Simulation summary

formula; space group; theory; heat of formation [eV/atom]
TaWB; Cmcm; DFT (PBE); -0.55
BaAuP; P63/mmc; DFT (r2SCAN); -1.04